DFT (r2SCAN) predicts that the Zr$_{2}$Rh/InGaP$_{2}$(001) interface has an interfacial energy σ of -1.01 J/m^2.